Computed values

a (010)-oriented Cs4P2Se9 surface (C2/c) was studied in DFT (r2SCAN), where its E_surf equals 0.13 J/m².
Within DFT (r2SCAN), the (110) surface of HfO2 (Pca21) is found to have an E_surf of 1.76 J/m².
Within DFT (r2SCAN), a (11-20)-oriented Pd3Te8 surface (R-3) is found to have an E_surf of 0.32 J/m².
Within DFT (r2SCAN), a (112)-oriented AgRuO4 surface (I4_1/a) is found to have an E_surf of 0.30 J/m².
a (010)-oriented KNdCdTe3 surface (Cmcm) was studied in DFT (r2SCAN), where its E_surf equals 0.16 J/m².
Within DFT (r2SCAN), a (011)-oriented LiNbN2 surface (Pnma) is found to have an E_surf of 0.85 J/m².
Within DFT (r2SCAN), a (101)-oriented Ti4NbGe3 surface (I4/mcm) is found to have an E_surf of 1.86 J/m².
a (001)-oriented Sc2NiIn8 surface (P4/mmm) (nonmagnetic calculation) was studied in DFT (r2SCAN), where its E_surf equals 0.77 J/m².
a (201)-oriented V3B2 surface (P4/mbm) was studied in DFT (r2SCAN), where its E_surf equals 3.49 J/m².
Within DFT (r2SCAN), a (010)-oriented Mg2Cd3TeS4 surface (Cmc2_1) is found to have an E_surf of 0.44 J/m².
Within DFT (r2SCAN), a (11-20)-oriented Y5Co19P12 surface (P-62m) is found to have an E_surf of 1.97 J/m².
Within r²SCAN+rVV10, a (10-17)-oriented NaInO2 surface (R-3m) is found to have an E_surf of 1.08 J/m².
a (110)-oriented Rh2TaGa surface (Fm-3m) was studied in DFT (r2SCAN), where its E_surf equals 1.55 J/m².
Within DFT (r2SCAN), the (100) surface of Mg4ZnSe5 (Cmc21) is found to have an E_surf of 0.43 J/m².
The (001) surface of Hf4ZrN6 (Cmcm) was studied in DFT (r2SCAN), where its E_surf equals 1.61 J/m².
Within DFT (r2SCAN), a (011)-oriented ZrMoAl surface (Amm2) is found to have an E_surf of 2.18 J/m².
Within DFT (r2SCAN), a (210)-oriented TaNiB2 surface (Pnma) (nonmagnetic calculation) is found to have an E_surf of 2.83 J/m².
Within DFT (r2SCAN), a (013)-oriented FeIr2 surface (Immm) is found to have an E_surf of 2.19 J/m².
a (100)-oriented InSe2 surface (P2_1/c) was studied in r²SCAN+rVV10, where its E_surf equals 0.15 J/m².
a (102)-oriented CuZn2GaS4 surface (I-42m) was studied in r²SCAN+rVV10, where its E_surf equals 0.74 J/m².
Within DFT (r2SCAN), the (10-12) surface of Zr10Ga3Bi3 (P-62m) is found to have an E_surf of 1.46 J/m².
Within DFT (r2SCAN), a (10-14)-oriented YHfCoAs2 surface (P6_3mc) (nonmagnetic calculation) (remark: may be polar) is found to have an E_surf of 1.50 J/m².
Within DFT (PBEsol), a (110)-oriented Ti3ZnO surface (P4/mbm) is found to have an E_surf of 1.83 J/m².
Within DFT (r2SCAN), a (001)-oriented Sr4Ga3Ge surface (Pmm2) is found to have an E_surf of 0.39 J/m².